Calculated properties

We ran RPBE-D3//r2SCAN+rVV10 on SiHCl3 on the α-cristobalite SiO2(101) facet with 4.9 Si–CH3 moieties per nm² (0.61 intact molecules per nm²) (remark: not checked against measurements) and found that its E_ads (negative for stable adsorption) is -0.36 eV.
We ran rev-vdW-DF2//r2SCAN+rVV10 on SiH3(NMe2) adsorbed on Si(111), with one Cl on each top Si atom (0.87 intact molecules per nm²) (remark: not checked against measurements) and found that its E_ads (negative for stable adsorption) is -0.34 eV.
We ran rev-vdW-DF2//r2SCAN+rVV10 on HF adsorbed on AlN(0001), with OH on three in four of the top Al atoms and H2O on the rest (coverage 1.00 per nm², intact) (remark: not checked against measurements; the slab has an unscreened polarization field; the surface is metastable, as it has a lower form; at best metastable, as a reacted form is lower in r2SCAN+rVV10) and found that its E_ads (negative for stable adsorption) is -0.89 eV.
We ran vdW-DF2 on atomic Cl adsorbed on Cu(100), with half a layer of Cl in fourfold hollows (c(2×2)) (surface coverage 0.99 /nm²) (remark: not checked against measurements) and found that its E_ads (negative for stable adsorption) is -1.65 eV and its binding energy relative to ½ Cl2 (negative = more stable than ½ Cl2) is -0.52 eV.
We ran r2SCAN+rVV10 on N2 on hydroxyl-covered monoclinic HfO2 (-111) with μ1-OH, bridging OH and H2O densities of 2.3, 2.3 and 2.3 nm⁻², respectively (0.76 intact molecules per nm²) (remark: not checked against measurements) and found that its E_ads (negative for stable adsorption) is -0.30 eV.
When HNMe2 adsorbed on fluorinated β-Ga2O3(010), with 2.9 terminal F and 8.7 bridging F per nm² (0.73 intact molecules per nm²) is calculated with r2SCAN+rVV10 (remark: not checked against measurements; the surface is metastable, as it has a lower form), the E_ads (negative for stable adsorption) is -2.31 eV.
When Co(CO)3(NO) adsorbed on Co(0001) is calculated with r2SCAN+rVV10//rev-vdW-DF2 (remark: the same calculation in rev-vdW-DF2 missed its lab check; a ligand is bound by another atom than usual; some starts fell apart, so it may be short-lived), the adsorption energy (negative values indicate binding) is -2.85 eV and the formation energy relative to Co(s), CH4(g), H2O(g), NH3(g) and H2(g) is 7.21 eV.
When O/monolayer WS2 (freestanding) (surface coverage 0.72 /nm²) is calculated with ωB97M-V//r2SCAN+rVV10 (remark: not checked against measurements), the E_ads (negative for stable adsorption) is -2.90 eV and the binding energy relative to ½ O2 (negative = more stable than ½ O2) is -0.22 eV.
When O2 adsorbed on bare InP(110) (coverage 0.68 per nm², intact) is calculated with rev-vdW-DF2//r2SCAN+rVV10 (remark: the same calculation in r2SCAN+rVV10 missed its lab check; a bond of the surface opens), the E_ads (negative for stable adsorption) is -1.36 eV.
We ran r2SCAN+rVV10 on Hf(OEt)4 adsorbed on TiN(111), with a full layer of O in the places of the next N, and H on one O in three (0.62 intact molecules per nm²) (remark: not checked against measurements; an idealized termination; counts from the monomer, though the vapour can be largely dimers; at best metastable, as a reacted form is lower in r2SCAN+rVV10) and found that its E_ads (negative for stable adsorption) is -2.63 eV.
When Hf(OEt)4 adsorbed on β-Si3N4(0001) with 6.0 F and 6.0 NH per nm² (coverage 0.67 per nm², intact) is calculated with rev-vdW-DF2//r2SCAN+rVV10 (remark: not checked against measurements; counts from the monomer, though the vapour can be largely dimers), the E_ads (negative for stable adsorption) is -0.84 eV.
We ran RPBE on CF(ads) on clean Ir(111) (0.98 intact molecules per nm²) (remark: the same calculation in r2SCAN+rVV10 missed its lab check) and found that its E_ads (negative for stable adsorption) is -4.79 eV.
We ran optB88-vdW//rev-vdW-DF2 on HBr adsorbed on W(110) (remark: the same calculation in rev-vdW-DF2 missed its lab check) and found that its adsorption energy (negative values indicate binding) is -0.45 eV.
We ran rev-vdW-DF2 on Ni(CO)4 adsorbed on Al/Ni-terminated NiAl(110) precovered with 4.3 C2H5 per nm² (0.94 nm² cell) (remark: this method missed its lab check on clean surfaces) and found that its adsorption energy (negative values indicate binding) is -0.28 eV.
We ran rev-vdW-DF2 on Ru(PhEt)(chd) adsorbed on Ru(10-15) (PhEt: ethylbenzene, chd: 1,3-cyclohexadiene) (remark: this method missed its lab check; a bond is so stretched that an adsorbate may be little more than its pieces; some starts fell apart, so it may be short-lived) and found that its adsorption energy (negative values indicate binding) is -5.54 eV and its E_f [reference phases: Ru(s), CH4(g), H2(g)] is 9.31 eV.
We ran vdW-DF2 on GaCl3(ads) on clean Rh(111) (1.01 intact molecules per nm²) (remark: the same calculation in r2SCAN+rVV10 missed its lab check; counts from the monomer, though the vapour can be largely dimers; at best metastable, as a reacted form is lower in r2SCAN+rVV10) and found that its E_ads (negative for stable adsorption) is -1.86 eV.
When benzotriazole adsorbed on a free monolayer of MoS2 (coverage 0.72 per nm², intact) is calculated with r2SCAN+rVV10 (remark: not checked against measurements), the E_ads (negative for stable adsorption) is -0.63 eV.
When atomic O adsorbed on GaN(10-10), with one F on each top Ga and one H on each top N (coverage 1.01 per nm²) is calculated with HSE06-D3//r2SCAN+rVV10 (remark: not checked against measurements; a bond of the surface opens), the E_ads (negative for stable adsorption) is -2.04 eV and the binding energy relative to ½ O2 (negative = more stable than ½ O2) is 0.67 eV.
We ran r2SCAN+rVV10 on NH3 adsorbed on Si0.5Ge0.5(100) with OH on the Si and H on the Ge of each dimer, on alternate sides of the row (0.82 intact molecules per nm²) (remark: not checked against measurements; one random arrangement of the alloy) and found that its E_ads (negative for stable adsorption) is -0.70 eV.
We ran r2SCAN+rVV10//rev-vdW-DF2 on HF adsorbed on Pt(111) (remark: the same calculation in rev-vdW-DF2 missed its lab check) and found that its adsorption energy (negative values indicate binding) is -0.24 eV.
We ran optB88-vdW//rev-vdW-DF2 on atomic I adsorbed on Si-terminated tetragonal MoSi2(112) precovered with 16.9 Si per nm² (1.24 nm² cell) (remark: the same calculation in rev-vdW-DF2 missed its lab check on clean surfaces; the surface itself rearranges; the layer rearranges into a lower form than its reference; the layer has a lower arrangement that the search missed) and found that its adsorption energy (negative values indicate binding) is -2.77 eV and its ΔE_ads relative to the clean surface (positive = weaker adsorption) is -0.04 eV.
When CH3NH2 adsorbed on Si-terminated ZrSi2(021) (axes c < a < b) is calculated with rev-vdW-DF2 (remark: this method missed its lab check), the adsorption energy (negative values indicate binding) is -1.07 eV and the formation energy taking CH4(g), NH3(g) and H2(g) as reference states is -0.04 eV.
We ran rev-vdW-DF2 on Ru(C6H6)(chd) adsorbed on Al-terminated RuAl(100) (chd: 1,3-cyclohexadiene) (remark: this method missed its lab check) and found that its adsorption energy (negative values indicate binding) is -0.63 eV and its E_f [reference phases: Ru(s), CH4(g), H2(g)] is 13.13 eV.
When AlMe3 adsorbed on fluorinated α-Al2O3(0001), with 15.3 bridging F per nm² (0.73 intact molecules per nm²) is calculated with RPA+rSE@PBEsol//r2SCAN+rVV10 (remark: not checked against measurements; counts from the monomer, though the vapour can be largely dimers), the E_ads (negative for stable adsorption) is -0.33 eV.
We ran RPBE//rev-vdW-DF2 on adsorbed NH3 on Si-terminated TaSi2(10-12) (remark: the same calculation in rev-vdW-DF2 missed its lab check) and found that its adsorption energy (negative values indicate binding) is -0.45 eV.
We ran rev-vdW-DF2//r2SCAN+rVV10 on SiF4 on bare tetragonal rutile TiO2(110) (0.87 intact molecules per nm²) (remark: not checked against measurements; depends on the slab's thickness; at best metastable, as a reacted form is lower in r2SCAN+rVV10) and found that its E_ads (negative for stable adsorption) is -0.48 eV.
When a freestanding WSe2 monolayer with adsorbed SiF4 (0.66 intact molecules per nm²) is calculated with r2SCAN+rVV10 (remark: not checked against measurements), the E_ads (negative for stable adsorption) is -0.25 eV.
When adsorbed N2 on Al-terminated Al3Ti(110) is calculated with optB88-vdW//rev-vdW-DF2 (remark: the same calculation in rev-vdW-DF2 missed its lab check), the adsorption energy (negative values indicate binding) is -0.79 eV and the formation energy relative to NH3(g) and H2(g) is 0.75 eV.
When MoBr3 adsorbed on Mo(110) precovered with 5.3 I per nm² (1.12 nm² cell) is calculated with RPBE//rev-vdW-DF2 (remark: the same calculation in rev-vdW-DF2 missed its lab check on clean surfaces; the layer rearranges into a higher form than its reference, and a lower one may exist), the adsorption energy (negative values indicate binding) is -1.63 eV.
We ran r2SCAN+rVV10 on AlCl3 adsorbed on bare Re(0001) (coverage 0.95 per nm², intact) (remark: this method missed its lab check; counts from the monomer, though the vapour can be largely dimers) and found that its E_ads (negative for stable adsorption) is -2.63 eV.
When AlMe2(OiPr) adsorbed on bare MgO(100) (0.71 intact molecules per nm²) is calculated with r2SCAN+rVV10 (remark: not checked against measurements; counts from the monomer, though the vapour can be largely dimers), the E_ads (negative for stable adsorption) is -2.69 eV.
When atomic O adsorbed on fluorinated bixbyite Y2O3(111), with 3.1 bridging F per nm² (surface coverage 0.52 /nm²) is calculated with r2SCAN+rVV10 (remark: not checked against measurements), the E_ads (negative for stable adsorption) is -2.99 eV and the binding energy relative to ½ O2 (negative = more stable than ½ O2) is -0.16 eV.